| compound | case | functional | remark | result |
|---|---|---|---|---|
| hydroxylated m-HfO2(-111) with 2.3 terminal OH, 2.3 bridging OH and 2.3 H2O per nm² | surface O atom (bonded to H and Hf, and to In of the adsorbate; accepting an H bond from O; 0.3 Å below the adsorbate-free surface's top heavy atom) beside the adsorbed product of the step O-H* + InMe3 → O-InMe2* + CH4, coverage 0.76 per nm² | PBEsol ΔSCF on r2SCAN+rVV10 geometries | its lab check passed, but had no case like this; the product may have lower forms | O 1s core ionization energy (relative to the vacuum level of the surface with no adsorbate, calibrated using one experimental peak) 536.39 eV; O 1s binding energy shift relative to the substrate peak 1.51 eV |
| OH-terminated m-ZrO2(-111) (4.5 bridging OH nm⁻²) | surface O atom (bonded to 3 Zr, and to W of the adsorbate; 0.8 Å below the adsorbate-free surface's top heavy atom) beside intact adsorbed WF6, coverage 0.75 per nm² | r2SCAN ΔSCF on r2SCAN+rVV10 geometries | its lab check passed, but had no case like this; a bond of the surface opens | O 1s core ionization energy (relative to the vacuum level of the surface with no adsorbate, calibrated using one experimental peak) 535.54 eV; O 1s binding energy shift relative to the substrate peak 0.88 eV; initial-state O 1s chemical shift referenced to the substrate signal 0.78 eV; final-state (screening) contribution to the O 1s binding energy shift from the substrate line 0.10 eV |
| OH-terminated α-cristobalite SiO2(101) bearing 4.9 single Si–OH groups per square nanometer | O atom (in C9H17N2O3Zr; bonded to H and O; donating an H bond to O) of the adsorbed product of the step O-Zr(C5H5)(NMe2)2* + O3 → O-Zr(C5H5)(NMe2)(NMeCH2-OOOH)* (earlier: ZrCp(NMe2)3 binds at O-H and loses NMe2 as HNMe2), coverage 0.61 per nm² | r2SCAN ΔSCF on r2SCAN+rVV10 geometries | its lab check passed, but had no case like this; the product may have lower forms; less sure, as electrons probably drifted into a level that the hole pulls down | O 1s core ionization energy (relative to the vacuum level of the surface with no adsorbate, calibrated using one experimental peak) 539.06 eV; O 1s binding energy shift relative to the substrate peak 1.09 eV; final-state (screening) contribution to the O 1s binding energy shift from the substrate line -0.28 eV |
| hydroxylated w-ZnO(0001) with a bridging OH coverage of 5.6 nm⁻² | surface O atom (bonded to 2 H and Zn; donating 2 H bonds to F; 0.6 Å above the adsorbate-free surface's top heavy atom) beside reacted NF3 (split into NO (with O from the slab, on O) and 3 × F (on Zn)), coverage 0.92 per nm² | HSE06 ΔSCF on r2SCAN+rVV10 geometries | its lab check passed, but had no case like this; the slab has an unscreened polarization field; the slab's own field lowers the top's lines by roughly 0.2 eV against the substrate's; other products may be lower | O 1s core ionization energy (relative to the vacuum level of the surface with no adsorbate, calibrated using one experimental peak) 536.39 eV; O 1s binding energy shift relative to the substrate peak 3.27 eV |
| (0001)-oriented α-Al2O3 with its surface hydroxylated to 15.3 bridging OH per nm² | O atom (in C4H10AlO4; bonded to C and Al; accepting 2 H bonds from O) of the adsorbed product of the step O-AlMe(OiPr)* + O3 → O-AlMe(OCMe2-OOOH)* (earlier: AlMe2(OiPr) monomer binds at O-H and loses Me as CH4), coverage 0.73 per nm² | HSE06 ΔSCF on r2SCAN+rVV10 geometries | its lab check passed, but had no case like this; the product may have lower forms | O 1s core ionization energy (relative to the vacuum level of the surface with no adsorbate, calibrated using one experimental peak) 535.22 eV; O 1s binding energy shift relative to the substrate peak 1.07 eV |
| hydroxylated anatase TiO2(001), with 4.7 terminal OH per nm² | O atom (in C2H7O3Ti; bonded to C and Ti, and to Ti of the surface) of the adsorbed product of the step O-Ti(OMe)3* + H2O → O-Ti(OH)(OMe)2* + MeOH (earlier: Ti(OMe)4 monomer binds at O-H and loses OMe as MeOH), coverage 0.78 per nm² | HSE06 ΔSCF on r2SCAN+rVV10 geometries | its lab check passed, but had no case like this; the real surface's full reconstruction is left out; the product may have lower forms | O 1s core ionization energy (relative to the vacuum level of the surface with no adsorbate, calibrated using one experimental peak) 537.32 eV; O 1s binding energy shift relative to the substrate peak 1.56 eV |